DFT results

We ran HSE06 on V_Cu in tetragonal Cu2MgSnTe4 (I-4) (site 2c at 0 0.5 0.25) and found that its transition level above valence band (0/-1) is 0.05 eV and its transition level below conduction band (0/-1) is 0.66 eV.
When Er at the Pd position in MgPdPt2O6 (Cmmm) is calculated with HSE06 (remark: further charges may be stable; 4f levels left out), the transition level above valence band (+1/0) is 1.76 eV and the transition level below conduction band (+1/0) is 0.40 eV.
We ran r2SCAN on the Sn_Hf–N_i pair in monoclinic HfO2 (remark: Sn_Hf–N_i(+5) may not be converged) and found that its transition level above valence band (+5/+3) is -0.51 eV.
When the Sr_La–V_La pair in hexagonal La2O3 is calculated with HSE06 (remark: the host may rearrange around Sr_La–v_La(-2)), the transition level above valence band (-2/-4) is 1.81 eV and the transition level below conduction band (-2/-4) is 3.50 eV.
When Zr_i in monoclinic La2Zr2O7 (C2/m) is calculated with HSE06, the transition level above valence band (+1/0) is 4.92 eV, the transition level below conduction band (+1/0) is 0.72 eV, the transition level above valence band (0/-1) is 5.46 eV and the transition level below conduction band (0/-1) is 0.18 eV.
When K_Ba in triclinic Ba(AsF6)F (P-1) is calculated with HSE06, the transition level above valence band (+1/0) is 0.26 eV, the transition level below conduction band (+1/0) is 6.12 eV, the transition level above valence band (0/-1) is 1.43 eV and the transition level below conduction band (0/-1) is 4.95 eV.
When Na on Mg's site in Na6MgS4 (P63mc) is calculated with r2SCAN with HSE06 band edges, the transition level above valence band (0/-1) is 1.13 eV and the transition level below conduction band (0/-1) is 2.43 eV.
When Al_i in orthorhombic Ca3AlP3 (Pnma) is calculated with r2SCAN with HSE06 band edges, the transition level above valence band (+1/0) is 1.54 eV and the transition level below conduction band (+1/0) is 0.02 eV.
When V_O in monoclinic ordered Sr0.2Ca0.8O (C2/m) (site 2c at 0 0 0.5) is calculated with DD-RSH-CAM (remark: further charges may be stable), the transition level above valence band (+2/+1) is 3.27 eV, the transition level below conduction band (+2/+1) is 3.58 eV, the transition level above valence band (+1/0) is 4.87 eV and the transition level below conduction band (+1/0) is 1.98 eV.
When Al_Ge in triclinic Na4GeO4 (P-1) is calculated with HSE06 (remark: further charges may be stable), the transition level above valence band (+1/0) is 0.40 eV, the transition level below conduction band (+1/0) is 4.26 eV, the transition level above valence band (0/-1) is 1.72 eV and the transition level below conduction band (0/-1) is 2.94 eV.
We ran HSE06 on In on Cd's site in MgCdO2 (Cm) (site 2a at 0.51 0 0.51) and found that its transition level above valence band (+1/0) is 2.36 eV and its transition level below conduction band (+1/0) is 0.06 eV.
We ran r2SCAN with HSE06 band edges on O_i in monoclinic La2Si2O7 (C2/m) and found that its transition level above valence band (-1/-2) is 2.96 eV and its transition level below conduction band (-1/-2) is 3.26 eV.
When V_Pt in tetragonal BaLa2PtO5 (P4/mbm) is calculated with HSE06, the transition level above valence band (0/-2) is 0.43 eV and the transition level below conduction band (0/-2) is 3.24 eV.
We ran HSE06 on H_i in monoclinic BaZn2(AsO4)2 (P2_1/c) and found that its transition level above valence band (+1/-1) is 3.87 eV and its transition level below conduction band (+1/-1) is 1.32 eV.
We ran HSE06 on V_Te in orthorhombic La2MgZnTe5 (Cmc2_1) (site 4a at 0 0.29 0.02) (remark: further charges may be stable) and found that its transition level above valence band (+2/+1) is 1.12 eV, its transition level below conduction band (+2/+1) is 0.26 eV, its transition level above valence band (+1/0) is 1.30 eV and its transition level below conduction band (+1/0) is 0.08 eV.
We ran r2SCAN with HSE06 band edges on S on P's site in SrGe2P2 (P42mc) and found that its transition level above valence band (+1/0) is 1.11 eV and its transition level below conduction band (+1/0) is 0.01 eV.